Relaxed structures from a DFT study of these cases:
- C on O's site with added H near the interface of amorphous Al2O3 on bixbyite In2O3(001)
- C on O's site near the interface of amorphous Al2O3 on bixbyite In2O3(001)

They can include metastable forms and reference structures, such as a clean host or a free molecule. Learned potentials proposed many of the starting structures, and made any amorphous part.

A periodic cell (Al44CHIn48O137, charge +3), relaxed in r2SCAN:
231
Lattice="10.1571 0 0 0 10.1571 0 0 0 26.5713" pbc="T T T"
O 6.573 3.991 0.123
O 1.982 4.524 0.231
O 3.885 9.408 0.304
In 2.669 7.711 0.841
In 0.069 4.98 0.887
In 0.206 9.765 1.007
In 7.901 2.654 1.088
In 5.274 5.361 1.113
In 7.566 7.707 1.067
In 5.289 0.526 1.193
In 2.719 2.762 1.16
O 9.32 1.181 2.074
O 1.156 6.358 2.099
O 6.302 9.062 2.09
O 4.216 3.99 2.249
O 3.972 6.746 2.259
O 8.823 4.105 2.433
O 6.747 6.277 2.449
O 9.043 8.596 2.425
O 1.71 9.081 2.354
O 3.681 1.274 2.525
O 6.528 1.692 2.604
O 1.497 3.49 2.75
In 2.643 5.208 3.197
In 7.822 0.062 3.26
In 5.489 7.726 3.546
In 9.983 2.618 3.584
In 0.45 7.688 3.558
In 4.949 2.605 3.695
In 2.653 0.052 3.892
In 7.826 5.202 3.925
O 3.997 8.647 4.731
O 8.741 1.205 4.839
O 1.3 1.578 4.822
O 6.484 3.656 4.766
O 9.095 6.753 4.772
O 6.757 9.182 4.815
O 1.729 6.217 4.854
O 3.724 4.115 4.95
O 6.316 6.462 5.146
O 1.22 8.995 5.125
O 9.239 3.97 5.233
O 4.055 1.286 5.258
In 2.587 2.721 5.951
In 7.799 2.648 6.136
In 5.303 4.942 6.071
In 2.654 7.661 6.103
In 7.724 7.754 6.128
In 0.077 0.369 6.153
In 0.124 5.535 6.17
In 5.206 9.923 6.155
O 6.375 1.339 7.174
O 1.368 3.938 7.241
O 9.062 9.065 7.153
O 4.044 6.162 7.251
O 6.703 4.181 7.508
O 8.7 6.319 7.526
O 3.571 9.036 7.52
O 9.105 1.752 7.648
O 1.259 6.803 7.595
O 6.343 8.713 7.582
O 3.777 2.629 7.901
In 1.92 0.097 8.321
In 7.72 0.113 8.4
In 2.503 5.371 8.533
In 4.854 7.7 8.676
In 9.884 7.786 8.745
C 3.473 1.744 8.782
In 5.924 2.735 8.788
In 0.356 2.795 8.823
In 7.728 5.339 9.109
H 3.762 9.786 9.716
O 1.335 8.794 9.825
O 4.093 1.933 9.908
O 9.035 3.757 9.899
O 6.379 6.866 9.868
O 8.72 9.233 9.934
O 6.793 1.262 10.009
O 1.65 4.18 10.021
O 3.583 6.488 9.969
O 1.194 1.464 10.29
O 6.377 4.119 10.329
O 9.168 6.49 10.334
O 4.245 9.233 10.34
In 5.223 5.656 11.334
In 7.723 7.832 11.336
In 2.638 7.902 11.32
In 0.12 10.056 11.303
In 7.807 2.776 11.374
In 0.08 4.975 11.383
In 5.257 0.59 11.505
In 2.529 2.718 11.482
O 4.063 4.079 12.14
O 1.218 6.519 12.339
O 6.309 9.168 12.289
O 9.193 1.429 12.393
O 6.785 6.4 12.632
O 9.121 8.813 12.644
O 1.697 9.296 12.623
O 6.43 1.903 12.682
O 8.73 4.19 12.695
O 4.017 6.961 12.667
O 3.624 1.365 12.79
O 1.292 3.753 12.814
In 2.709 5.37 13.415
In 7.728 0.16 13.492
In 4.914 2.83 13.905
In 0.407 7.792 13.861
In 9.956 2.802 14.017
In 5.495 7.785 13.997
In 7.854 5.375 14.23
In 2.524 0.138 14.323
O 3.806 4.332 14.807
O 8.911 7.048 14.899
O 6.974 9.007 14.908
O 4.146 9.127 14.98
O 1.058 1.512 15.111
O 6.703 3.631 15.096
O 8.672 1.196 15.209
O 5.79 1.305 15.169
O 2.111 6.388 15.236
O 6.065 6.177 15.287
O 9.332 4.242 15.405
O 1.078 9.032 15.411
Al 7.232 2.058 15.803
Al 8.007 8.141 15.979
Al 4.763 0.223 16.078
Al 10.136 0.245 16.133
O 3.328 1.246 16.261
Al 6.032 4.774 16.315
Al 3.092 4.981 16.316
O 1.618 3.959 16.448
Al 1.734 7.334 16.727
Al 1.907 2.175 16.79
Al 0.061 4.823 16.809
O 9.132 9.124 16.94
O 4.622 4.106 17.141
O 0.17 6.556 17.255
O 7.49 4.903 17.4
O 7.053 7.641 17.353
O 5.636 9.991 17.516
O 0.612 1.153 17.563
O 7.311 2.126 17.55
O 3.024 6.25 17.601
O 1.452 8.601 17.979
O 9.794 3.997 18.408
Al 7.489 6.337 18.415
Al 9.852 8.165 18.361
O 2.421 2.852 18.522
Al 8.026 3.498 18.462
Al 5.871 8.431 18.489
Al 4.151 3.248 18.613
Al 6.519 0.882 18.707
O 4.18 8.222 18.935
O 5.964 6.529 19.242
Al 0.732 0.743 19.305
Al 3.778 6.43 19.321
Al 2.584 8.787 19.305
O 4.994 1.836 19.367
O 8.797 6.993 19.438
Al 1.103 3.611 19.508
O 6.83 9.445 19.563
O 9.742 9.543 19.63
O 6.892 3.95 19.706
O 4.205 4.607 19.709
O 2.431 0.311 19.773
O 7.705 1.489 19.999
O 2.175 7.274 20.102
O 0.28 2.203 20.231
Al 5.901 5.308 20.607
O 1.832 4.74 20.66
Al 8.217 9.891 20.655
Al 3.939 1.028 20.769
Al 6.506 2.587 20.913
O 4.374 6.364 21.194
Al 8.505 6.844 21.246
Al 1.542 6.338 21.441
O 3.099 2.447 21.531
Al 3.633 4.24 21.515
O 5.561 1.222 21.716
Al 9.336 2.307 21.671
O 7.254 5.74 21.695
O 5.446 3.943 21.781
O 7.855 8.426 21.783
O 3.733 9.49 21.754
O 9.145 0.565 22.033
O 9.998 6.178 21.958
O 7.801 3.008 22.073
Al 4 7.738 22.211
O 0.243 3.4 22.616
O 2.359 7.301 22.742
O 1.475 0.942 22.945
Al 1.929 2.808 22.943
Al 6.908 4.237 23.063
O 2.848 4.461 23.118
Al 2.923 10.141 23.174
Al 6.919 8.316 23.327
Al 10.152 0.043 23.38
Al 9.947 4.986 23.368
Al 5.712 1.181 23.462
O 5.202 7.762 23.521
O 0.111 8.53 23.904
O 6.879 10.024 23.976
O 4.089 0.907 24.107
O 6.166 2.721 24.147
O 8.413 4.693 24.117
O 6.082 5.378 24.146
O 7.935 7.375 24.393
O 0.877 5.829 24.517
Al 1.742 7.63 24.455
O 2.507 9.279 24.603
O 1.743 2.991 24.724
O 9.492 0.998 24.782
Al 4.855 6.4 24.877
Al 2.442 4.771 25.037
Al 7.478 5.792 25.207
O 3.143 6.768 25.343
Al 9.44 7.757 25.34
Al 7.915 0.326 25.355
Al 0.478 2.155 25.586
Al 5.342 3.222 25.609
O 4.231 4.609 25.623
Al 3.224 0.408 25.714
O 6.055 6.753 26.261
O 0.869 8.017 26.282
O 8.605 9.116 26.283
O 4.246 1.953 26.426
O 6.945 1.151 26.504
O 9.612 3.165 26.541
O 8.792 6.317 26.478
O 1.593 1.068 26.556

A periodic cell (Al44CHIn48O137, charge +3), relaxed in r2SCAN:
231
Lattice="10.1571 0 0 0 10.1571 0 0 0 26.5713" pbc="T T T"
O 6.592 3.993 0.116
O 1.993 4.516 0.234
O 3.903 9.405 0.301
In 2.683 7.712 0.838
In 0.08 4.982 0.882
In 0.221 9.763 1.001
In 7.92 2.655 1.091
In 5.291 5.359 1.107
In 7.583 7.708 1.06
In 5.307 0.526 1.194
In 2.735 2.755 1.161
O 9.344 1.182 2.072
O 1.169 6.357 2.094
O 6.328 9.066 2.083
O 4.236 3.986 2.241
O 3.989 6.741 2.245
O 1.726 9.082 2.347
O 8.849 4.102 2.436
O 6.768 6.273 2.438
O 9.063 8.595 2.416
O 3.703 1.275 2.519
O 6.555 1.693 2.607
O 1.528 3.474 2.767
In 2.661 5.207 3.184
In 7.856 0.065 3.264
In 5.513 7.724 3.527
In 10.009 2.608 3.596
In 0.468 7.694 3.555
In 4.978 2.616 3.69
In 2.674 0.054 3.885
In 7.847 5.206 3.922
O 4.022 8.651 4.686
O 1.33 1.571 4.844
O 6.506 3.672 4.763
O 1.743 6.214 4.839
O 9.111 6.763 4.772
O 6.787 9.181 4.804
O 8.793 1.189 4.853
O 3.755 4.138 4.944
O 6.338 6.472 5.133
O 1.249 8.991 5.125
O 4.089 1.301 5.239
O 9.266 3.973 5.235
In 2.624 2.735 5.929
In 7.825 2.642 6.113
In 5.32 4.974 6.081
In 2.697 7.643 6.07
In 7.732 7.76 6.133
In 5.24 9.929 6.119
In 0.151 0.357 6.211
In 0.143 5.553 6.16
O 6.405 1.348 7.135
O 1.406 3.966 7.216
O 9.077 9.069 7.163
O 4.062 6.201 7.258
O 3.606 9.054 7.41
O 6.723 4.183 7.496
O 8.708 6.314 7.522
O 9.136 1.747 7.65
O 1.272 6.824 7.594
O 6.352 8.73 7.583
O 3.789 2.6 7.888
In 7.718 0.114 8.391
In 2.117 10.153 8.429
In 2.531 5.406 8.531
In 5.913 2.73 8.744
In 9.867 7.777 8.736
In 0.366 2.847 8.752
In 4.819 7.864 8.775
C 3.393 1.865 8.864
In 7.713 5.341 9.1
O 9.045 3.739 9.905
O 6.363 6.878 9.858
O 1.254 8.794 9.869
O 8.663 9.202 9.948
O 6.749 1.254 9.967
O 4.045 2.089 9.956
O 1.671 4.154 9.996
O 3.579 6.494 9.986
O 4.03 9.323 10.223
O 6.36 4.123 10.302
O 9.148 6.481 10.335
O 0.952 1.619 10.577
H 0.244 1.961 11.179
In 5.213 5.68 11.313
In 7.675 7.806 11.343
In 2.707 7.992 11.314
In 5.147 0.491 11.394
In 7.731 2.773 11.36
In 0.071 4.988 11.384
In 0.044 9.868 11.351
In 2.607 2.806 11.54
O 4.108 4.122 12.189
O 9.178 1.416 12.333
O 1.218 6.531 12.331
O 6.254 9.141 12.277
O 6.355 1.834 12.62
O 6.769 6.372 12.637
O 8.707 4.158 12.691
O 4.013 6.973 12.682
O 9.043 8.762 12.711
O 1.654 9.277 12.657
O 3.584 1.371 12.803
O 1.271 3.773 12.812
In 2.708 5.41 13.428
In 7.635 0.165 13.476
In 4.906 2.808 13.904
In 0.406 7.754 13.897
In 9.934 2.8 14.017
In 5.472 7.777 14.012
In 7.835 5.363 14.228
In 2.499 0.144 14.328
O 3.766 4.308 14.81
O 8.897 7.021 14.926
O 6.95 8.992 14.91
O 4.119 9.125 14.989
O 1.036 1.524 15.115
O 6.684 3.617 15.089
O 8.65 1.19 15.172
O 5.789 1.285 15.159
O 2.081 6.402 15.24
O 6.04 6.16 15.29
O 9.311 4.231 15.41
O 1.054 9.046 15.414
Al 7.224 2.05 15.801
Al 7.992 8.136 15.979
Al 4.746 0.22 16.078
Al 10.117 0.243 16.127
O 3.318 1.254 16.257
Al 6.022 4.761 16.318
Al 3.082 4.96 16.325
O 1.597 3.96 16.458
Al 1.89 2.175 16.79
Al 0.038 4.82 16.813
Al 1.729 7.319 16.752
O 9.112 9.125 16.941
O 4.612 4.09 17.142
O 0.161 6.55 17.267
O 7.481 4.892 17.399
O 7.04 7.632 17.352
O 7.306 2.117 17.545
O 5.627 9.989 17.513
O 0.597 1.148 17.561
O 3.021 6.237 17.601
O 1.442 8.594 17.986
O 9.781 3.99 18.413
Al 7.477 6.329 18.414
Al 9.837 8.165 18.361
O 2.411 2.846 18.521
Al 8.018 3.486 18.465
Al 5.862 8.429 18.484
Al 4.141 3.237 18.617
Al 6.51 0.876 18.705
O 4.173 8.218 18.929
O 5.949 6.517 19.236
Al 0.725 0.739 19.304
Al 3.784 6.424 19.322
Al 2.578 8.781 19.31
O 4.985 1.825 19.365
O 8.783 6.99 19.436
Al 1.095 3.608 19.509
O 6.822 9.44 19.561
O 9.734 9.54 19.63
O 6.883 3.943 19.704
O 4.199 4.598 19.711
O 2.424 0.305 19.774
O 7.699 1.486 19.991
O 2.178 7.265 20.103
O 0.276 2.198 20.232
Al 5.899 5.3 20.608
O 1.827 4.733 20.661
Al 8.211 9.888 20.654
Al 3.938 1.021 20.769
Al 6.506 2.583 20.914
O 4.376 6.358 21.195
Al 8.505 6.84 21.246
Al 1.544 6.332 21.443
O 3.101 2.441 21.53
Al 3.633 4.233 21.514
O 5.565 1.216 21.714
Al 9.342 2.303 21.677
O 7.255 5.734 21.69
O 5.447 3.937 21.782
O 7.853 8.423 21.782
O 3.734 9.484 21.751
O 9.143 0.561 22.032
O 9.998 6.175 21.958
O 7.805 3.005 22.067
Al 4.003 7.732 22.211
O 0.248 3.395 22.621
O 2.362 7.296 22.742
O 1.479 0.937 22.943
Al 1.935 2.803 22.945
Al 6.913 4.233 23.061
O 2.851 4.458 23.116
Al 2.926 10.136 23.174
Al 6.923 8.314 23.329
Al -0.001 0.04 23.377
Al 9.953 4.983 23.37
Al 5.718 1.178 23.461
O 5.207 7.76 23.519
O 0.119 8.527 23.899
O 6.885 10.022 23.977
O 4.094 0.905 24.102
O 6.174 2.718 24.143
O 8.418 4.688 24.114
O 6.088 5.376 24.141
O 7.943 7.371 24.388
O 0.883 5.824 24.518
Al 1.75 7.626 24.457
O 2.518 9.273 24.604
O 1.755 2.986 24.725
O 9.502 0.998 24.779
Al 4.863 6.397 24.875
Al 2.452 4.767 25.039
Al 7.484 5.788 25.206
O 3.15 6.761 25.34
Al 9.449 7.754 25.334
Al 7.925 0.328 25.353
Al 0.49 2.151 25.586
Al 5.356 3.218 25.609
O 4.242 4.604 25.622
Al 3.238 0.405 25.713
O 6.066 6.753 26.254
O 0.879 8.012 26.276
O 8.617 9.115 26.276
O 4.262 1.948 26.422
O 6.959 1.156 26.504
O 9.625 3.166 26.536
O 8.802 6.315 26.472
O 1.606 1.063 26.552

A periodic cell (Al44CHIn48O137, charge +3), relaxed in r2SCAN:
231
Lattice="10.1571 0 0 0 10.1571 0 0 0 26.5713" pbc="T T T"
O 6.58 3.992 0.122
O 1.986 4.527 0.231
O 3.892 9.408 0.306
In 2.673 7.712 0.842
In 0.075 4.978 0.893
In 0.21 9.766 0.999
In 7.909 2.655 1.093
In 5.276 5.36 1.11
In 7.572 7.71 1.057
In 5.297 0.53 1.196
In 2.725 2.766 1.155
O 9.332 1.184 2.07
O 1.159 6.36 2.103
O 6.318 9.069 2.082
O 4.217 3.996 2.258
O 3.975 6.743 2.252
O 1.712 9.087 2.348
O 8.833 4.102 2.44
O 6.754 6.278 2.435
O 9.048 8.598 2.415
O 3.686 1.285 2.516
O 6.535 1.697 2.612
O 1.5 3.489 2.745
In 2.643 5.208 3.203
In 7.843 0.069 3.264
In 5.497 7.732 3.525
In 9.998 2.612 3.596
In 0.451 7.702 3.554
In 4.949 2.616 3.698
In 2.65 0.076 3.88
In 7.834 5.214 3.917
O 4.003 8.671 4.675
O 8.785 1.193 4.845
O 6.484 3.679 4.753
O 9.097 6.767 4.768
O 6.767 9.193 4.807
O 1.319 1.601 4.855
O 1.724 6.22 4.855
O 3.717 4.133 4.982
O 6.332 6.478 5.125
O 1.225 9.02 5.116
O 4.062 1.307 5.248
O 9.253 3.975 5.245
In 2.611 2.72 5.997
In 7.791 2.635 6.09
In 5.317 4.976 6.072
In 2.667 7.693 6.055
In 7.724 7.774 6.124
In 5.21 9.934 6.123
In 0.154 0.377 6.229
In 0.108 5.559 6.169
O 6.354 1.359 7.136
O 4.08 6.253 7.214
O 9.081 9.075 7.151
O 1.363 3.944 7.345
O 3.579 9.069 7.418
O 6.737 4.21 7.49
O 8.701 6.344 7.529
O 9.037 1.726 7.63
O 1.249 6.851 7.56
O 6.338 8.729 7.576
O 3.82 2.768 7.921
In 7.689 0.103 8.37
In 2.541 5.443 8.401
In 2.217 0.058 8.611
In 9.867 7.807 8.746
C 3.505 1.914 8.838
In 0.327 2.659 8.764
In 5.964 2.759 8.753
In 4.806 7.865 8.766
In 7.737 5.359 9.101
O 9.156 3.757 9.911
O 6.343 6.884 9.861
O 1.24 8.772 9.884
O 8.668 9.241 9.934
O 6.777 1.264 9.964
O 4.101 2.143 9.96
O 3.555 6.477 9.958
O 1.831 4.408 10.178
O 3.987 9.351 10.204
O 1.19 1.507 10.343
O 6.434 4.134 10.321
O 9.132 6.497 10.346
H 2.534 4.872 10.676
In 5.221 5.657 11.319
In 7.674 7.841 11.329
In 2.679 7.992 11.317
In 0.058 10.044 11.312
In 5.157 0.51 11.365
In 7.789 2.75 11.353
In 0.003 5.007 11.451
In 2.494 2.602 11.623
O 3.975 4.111 12.092
O 6.235 9.153 12.265
O 9.142 1.419 12.394
O 1.204 6.528 12.356
O 6.341 1.862 12.595
O 6.765 6.389 12.636
O 1.644 9.318 12.643
O 8.67 4.16 12.71
O 4 6.956 12.661
O 9.051 8.821 12.651
O 3.615 1.316 12.85
O 1.238 3.75 12.822
In 2.692 5.382 13.433
In 7.622 0.171 13.476
In 0.359 7.817 13.836
In 4.915 2.788 13.899
In 9.917 2.774 14.031
In 5.469 7.762 14
In 7.826 5.365 14.241
In 2.508 0.103 14.357
O 3.779 4.272 14.788
O 8.898 7.032 14.9
O 6.953 8.975 14.895
O 4.128 9.089 15.009
O 1.042 1.495 15.118
O 6.689 3.598 15.099
O 8.654 1.173 15.2
O 5.802 1.258 15.151
O 6.032 6.141 15.286
O 2.154 6.356 15.266
O 9.314 4.229 15.409
O 1.055 9.005 15.415
Al 7.225 2.033 15.813
Al 7.995 8.132 15.976
Al 4.761 0.197 16.081
Al 10.12 0.229 16.135
O 3.327 1.227 16.261
Al 6.025 4.744 16.323
Al 3.087 4.955 16.312
O 1.607 3.937 16.447
Al 1.734 7.301 16.74
Al 1.9 2.157 16.791
Al 0.053 4.802 16.809
O 9.116 9.112 16.944
O 4.611 4.078 17.135
O 0.163 6.536 17.25
O 7.044 7.618 17.346
O 7.482 4.881 17.401
O 5.636 9.972 17.519
O 0.606 1.133 17.564
O 7.302 2.108 17.555
O 3.009 6.208 17.624
O 1.449 8.579 17.978
O 9.787 3.98 18.41
Al 7.492 6.321 18.411
Al 9.847 8.154 18.361
O 2.415 2.836 18.522
Al 8.023 3.478 18.468
Al 5.868 8.407 18.494
Al 4.144 3.23 18.616
Al 6.511 0.863 18.714
O 4.175 8.199 18.933
O 5.975 6.52 19.25
Al 0.729 0.732 19.309
Al 3.758 6.408 19.329
Al 2.582 8.773 19.305
O 4.987 1.817 19.366
O 8.798 6.98 19.435
Al 1.101 3.601 19.509
O 6.828 9.427 19.566
O 9.74 9.531 19.63
O 6.89 3.935 19.709
O 4.209 4.591 19.71
O 2.428 0.297 19.773
O 7.7 1.475 19.999
O 2.169 7.266 20.109
O 0.279 2.192 20.233
Al 5.903 5.296 20.607
O 1.833 4.733 20.655
Al 8.216 9.879 20.656
Al 3.938 1.017 20.771
Al 6.508 2.576 20.918
O 4.368 6.348 21.194
Al 8.506 6.833 21.246
Al 1.542 6.327 21.448
O 3.1 2.439 21.531
Al 3.637 4.231 21.516
O 5.562 1.212 21.717
Al 9.341 2.297 21.678
O 7.257 5.728 21.696
O 5.449 3.933 21.784
O 7.857 8.415 21.784
O 3.734 9.481 21.754
O 9.147 0.555 22.033
O 9.998 6.167 21.959
O 7.805 2.997 22.074
Al 4.001 7.728 22.21
O 0.247 3.393 22.618
O 2.361 7.294 22.745
O 1.479 0.936 22.947
Al 1.933 2.802 22.945
Al 6.913 4.23 23.063
O 2.848 4.457 23.115
Al 2.925 10.134 23.176
Al 6.923 8.308 23.329
Al 10.156 0.037 23.382
Al 9.949 4.978 23.371
Al 5.715 1.174 23.463
O 5.207 7.753 23.516
O 0.115 8.524 23.902
O 6.882 10.017 23.977
O 4.091 0.902 24.106
O 6.171 2.714 24.146
O 8.415 4.683 24.119
O 6.085 5.369 24.146
O 7.939 7.365 24.391
O 0.879 5.825 24.516
Al 1.746 7.625 24.458
O 2.512 9.273 24.607
O 1.747 2.99 24.725
O 9.496 0.997 24.78
Al 4.859 6.394 24.875
Al 2.445 4.771 25.038
Al 7.481 5.783 25.21
O 3.147 6.762 25.34
Al 9.445 7.749 25.337
Al 7.919 0.326 25.354
Al 0.481 2.154 25.586
Al 5.35 3.22 25.608
O 4.235 4.604 25.623
Al 3.229 0.406 25.716
O 6.058 6.751 26.256
O 0.874 8.011 26.279
O 8.611 9.113 26.275
O 4.253 1.952 26.424
O 6.953 1.153 26.506
O 9.617 3.166 26.54
O 8.797 6.312 26.477
O 1.598 1.066 26.552

A periodic cell (Al44CHIn48O137, charge +3), relaxed in r2SCAN:
231
Lattice="10.1571 0 0 0 10.1571 0 0 0 26.5713" pbc="T T T"
O 6.597 3.984 0.12
O 2 4.515 0.239
O 3.909 9.401 0.31
In 2.688 7.703 0.833
In 0.082 4.98 0.874
In 0.23 9.753 0.993
In 7.93 2.652 1.094
In 5.295 5.352 1.102
In 7.588 7.704 1.058
In 5.32 0.522 1.2
In 2.744 2.748 1.155
O 9.363 1.177 2.068
O 1.169 6.355 2.091
O 6.34 9.063 2.09
O 4.243 3.983 2.246
O 3.992 6.735 2.243
O 8.863 4.094 2.437
O 6.775 6.264 2.438
O 9.075 8.587 2.411
O 1.73 9.073 2.352
O 3.723 1.275 2.523
O 6.568 1.688 2.621
O 1.545 3.454 2.77
In 2.66 5.197 3.167
In 7.89 0.067 3.259
In 5.521 7.71 3.518
In 10.026 2.595 3.602
In 0.469 7.69 3.561
In 4.988 2.626 3.698
In 2.679 0.056 3.869
In 7.858 5.198 3.922
O 4.05 8.649 4.697
O 6.515 3.675 4.778
O 1.724 6.179 4.822
O 9.118 6.756 4.78
O 6.841 9.161 4.79
O 8.822 1.181 4.865
O 1.352 1.565 4.856
O 3.764 4.163 4.967
O 6.342 6.474 5.137
O 1.286 8.988 5.148
O 4.088 1.304 5.248
O 9.282 3.973 5.227
In 2.613 2.765 5.947
In 2.703 7.579 6.027
In 5.353 9.984 6.042
In 7.862 2.65 6.118
In 5.328 4.987 6.102
In 7.742 7.743 6.144
In 0.137 5.542 6.186
In 0.19 0.366 6.28
H 2.965 9.911 6.659
O 6.437 1.365 7.127
O 9.053 9.073 7.17
O 3.47 9.318 7.245
O 1.39 3.971 7.256
O 4.064 6.307 7.266
O 6.738 4.219 7.503
O 8.711 6.325 7.539
O 1.282 6.845 7.581
O 6.265 8.745 7.574
O 9.141 1.756 7.671
O 3.849 2.745 7.853
In 7.723 0.125 8.404
In 2.503 5.415 8.551
In 2.119 0.109 8.824
C 3.461 1.972 8.805
In 0.373 2.802 8.848
In 5.965 2.759 8.755
In 4.851 7.827 8.818
In 9.863 7.79 8.758
In 7.732 5.347 9.131
O 4.102 2.166 9.91
O 9.027 3.739 9.918
O 6.372 6.879 9.887
O 1.206 8.709 9.948
O 6.744 1.25 9.964
O 1.643 4.185 10.029
O 3.584 6.502 9.984
O 8.662 9.228 9.954
O 3.934 9.36 10.109
O 6.377 4.136 10.326
O 1.159 1.44 10.37
O 9.142 6.486 10.352
In 5.206 5.645 11.345
In 2.652 7.952 11.347
In 5.116 0.51 11.357
In 7.75 2.767 11.38
In 0.053 4.976 11.406
In 7.685 7.828 11.361
In 0.027 10.036 11.371
In 2.506 2.73 11.521
O 4.038 4.089 12.16
O 6.199 9.148 12.244
O 9.108 1.424 12.41
O 1.197 6.519 12.36
O 6.316 1.847 12.593
O 6.754 6.388 12.649
O 8.688 4.175 12.704
O 3.99 6.954 12.676
O 9.033 8.815 12.694
O 1.635 9.293 12.662
O 3.57 1.338 12.778
O 1.249 3.752 12.832
In 2.681 5.368 13.431
In 7.583 0.181 13.481
In 4.882 2.796 13.879
In 0.368 7.793 13.866
In 9.912 2.782 14.023
In 5.451 7.761 14.009
In 7.827 5.362 14.241
In 2.496 0.13 14.334
O 3.776 4.293 14.81
O 8.889 7.028 14.915
O 6.933 8.976 14.895
O 4.112 9.111 14.996
O 5.791 1.269 15.138
O 1.029 1.502 15.117
O 6.676 3.606 15.087
O 8.64 1.174 15.204
O 6.029 6.153 15.293
O 2.116 6.37 15.256
O 9.306 4.225 15.417
O 1.056 9.013 15.428
Al 7.215 2.045 15.806
Al 7.981 8.137 15.973
Al 4.748 0.212 16.071
Al 10.109 0.234 16.132
O 3.32 1.249 16.25
Al 6.007 4.747 16.312
Al 3.076 4.968 16.319
O 1.599 3.949 16.457
Al 1.725 7.325 16.733
Al 1.889 2.166 16.787
Al 0.044 4.814 16.81
O 9.104 9.115 16.942
O 4.603 4.085 17.145
O 0.16 6.547 17.258
O 7.029 7.63 17.347
O 7.468 4.889 17.396
O 5.626 9.989 17.51
O 0.598 1.138 17.563
O 7.29 2.119 17.55
O 3.015 6.234 17.612
O 1.438 8.588 17.987
O 9.779 3.988 18.413
Al 7.469 6.326 18.406
Al 9.836 8.155 18.357
O 2.407 2.836 18.525
Al 8.014 3.49 18.459
Al 5.858 8.428 18.482
Al 4.135 3.232 18.617
Al 6.507 0.874 18.708
O 4.172 8.217 18.934
O 5.946 6.513 19.238
Al 0.724 0.731 19.305
Al 3.782 6.419 19.318
Al 2.574 8.774 19.309
O 4.982 1.821 19.369
O 8.778 6.982 19.431
Al 1.093 3.603 19.507
O 6.819 9.435 19.561
O 9.732 9.532 19.63
O 6.885 3.939 19.707
O 4.198 4.591 19.715
O 2.422 0.298 19.78
O 7.697 1.477 19.996
O 2.178 7.262 20.108
O 0.275 2.192 20.233
Al 5.897 5.294 20.607
O 1.825 4.726 20.665
Al 8.21 9.883 20.651
Al 3.936 1.016 20.77
Al 6.507 2.577 20.914
O 4.374 6.349 21.198
Al 8.503 6.833 21.241
Al 1.543 6.327 21.442
O 3.102 2.436 21.537
Al 3.634 4.23 21.515
O 5.565 1.211 21.716
Al 9.341 2.297 21.676
O 7.253 5.73 21.693
O 5.448 3.931 21.785
O 7.853 8.418 21.78
O 3.737 9.479 21.756
O 9.145 0.555 22.033
O 9.997 6.17 21.958
O 7.806 3 22.069
Al 4.003 7.727 22.209
O 0.249 3.387 22.626
O 2.363 7.288 22.744
Al 1.938 2.798 22.947
O 1.483 0.931 22.952
Al 6.915 4.231 23.057
O 2.854 4.454 23.121
Al 2.931 10.131 23.178
Al 6.924 8.309 23.326
Al 0.001 0.035 23.376
Al 9.955 4.977 23.368
Al 5.721 1.173 23.46
O 5.208 7.754 23.519
O 0.124 8.522 23.9
O 6.887 10.016 23.98
O 4.099 0.898 24.107
O 6.18 2.71 24.146
O 8.419 4.684 24.113
O 6.089 5.368 24.145
O 7.945 7.367 24.387
O 0.883 5.819 24.522
Al 1.754 7.62 24.454
O 2.527 9.264 24.608
O 1.761 2.982 24.73
O 9.506 0.99 24.782
Al 4.867 6.396 24.872
Al 2.457 4.762 25.04
Al 7.488 5.784 25.202
O 3.153 6.753 25.341
Al 9.452 7.747 25.33
Al 7.928 0.322 25.354
Al 0.495 2.144 25.584
Al 5.363 3.213 25.609
O 4.247 4.597 25.63
Al 3.248 0.396 25.716
O 6.069 6.75 26.255
O 0.882 8.006 26.277
O 8.621 9.107 26.275
O 4.272 1.941 26.426
O 6.971 1.148 26.513
O 9.631 3.161 26.534
O 8.804 6.31 26.47
O 1.615 1.057 26.553
